compound  symmetry  system  method  remark  result
HfZrCu2Sn4  P4mm  neutral Cu interstitial, 32-atom cell  vdW-DF3-opt2  -  mean density of states in a window of roughly ±0.4 eV centred on E_F 0.392 states/eV per atom
orthorhombic Ba₂TiSnO₆  Amm2, orthorhombic  La at the Ba position, substitution level 1/6  r2SCAN+rVV10  -  computed widest gap in the density of states around E_F 2.724 eV; computed occupied-unoccupied gap 0.000 eV
RhZn  -  thin film exposing the (110) face, roughly 10 Å in thickness, outermost Rh sites occupied by Ag  HSE06  -  workfunction 4.60 eV
trigonal Hf₂NbC₃  P3̄m1, trigonal  neutral C vacancy defect (next to 3 Hf and 3 Nb), relative to the pure elements, supercell of 24 atoms  LDA  doubtful: it includes the strain energy of another functional's geometry  ΔE_f 1.15 eV
Cr8Co  I4/mmm  neutral C interstitial, 27-atom cell  PBEsol  -  mean density of states in a window of roughly ±0.4 eV centred on E_F 1.038 states/eV per atom; spin polarization near the Fermi level 0.73 %; largest local magnetic moment (spin contribution) 1.019 μB
Ca3Ag2Al9  C2/m  Sn substituting for Al (8-fold site), 1 in 18  r2SCAN  -  unit-cell parameter a 13.59 angstrom; lattice parameter b 10.02 angstrom; lattice constant c 4.437 angstrom; average distance from the dopant site to its 8 nearest neighbors 2.995 angstrom; lattice volume change on a per-atom basis 1.970 %
tetragonal YTi₂Co₂  I4/mmm, tetragonal  -  r2SCAN+rVV10  -  cell volume per atom 16.6 Å3/atom
orthorhombic NaLi₃S₄  C222, orthorhombic  -  PBEsol  -  crystal density 1.607 g/cm^3; mean distance to the closest neighbouring atom 2.324 angstrom; unit-cell parameter a 6.428 angstrom; lattice parameter b 8.217 angstrom; lattice constant c 6.730 angstrom; mean Li–neighbor distance (4 nearest neighbors) 2.488 angstrom
hexagonal Fe₇Co (112̄0) surface  P6̄m2, hexagonal  4.9 Å thick film  PBEsol  doubtful  mean density of states in a window of roughly ±0.2 eV centred on E_F 2.257 states/eV per atom
orthorhombic Al₂BAs₃ (010) surface  Imm2, orthorhombic  22.8 Å thick film  r2SCAN  -  surface energy 1.09 J/m2
tetragonal MgTiNi  P4/nmm, tetragonal  neutral antisite Ni on the Ti sublattice, 24-atom supercell  r2SCAN  -  mean radial shift ⟨Δr⟩ of the defect's first neighbours (negative if inward) -0.043 angstrom; max. displacement of host atoms 0.144 angstrom
Rh8Cu  I4/mmm  (110) surface, 22.6 Å film  r2SCAN+SOC  doubtful: it includes the strain energy of another functional's geometry  surface energy 2.53 J/m2
trigonal Na₄Se₃S  P3m1, trigonal  -  SevenNet-0 (machine-learned potential)  -  bulk elastic modulus 21 GPa
TeI4  P-1  neutral I vacancy (site 3 of 4), 30-atom cell, I-rich  r2SCAN+D3(BJ)  doubtful: it includes the strain energy of another functional's geometry  ΔE_f 1.44 eV
CsTlCu2Ti2Se6  Pm  -  Hartree-Fock  doubtful: it includes the strain energy of another functional's geometry  mixing energy relative to TlCuTiSe₃ and CsCuTiSe₃ in the P21/m structure 0.333 meV/atom
tetragonal Sc₂TiSnN  P4/mmm, tetragonal  P at the N position, substitution level 1/6  HSE06  -  mean density of states in a window of roughly ±0.4 eV centred on E_F 0.622 states/eV per atom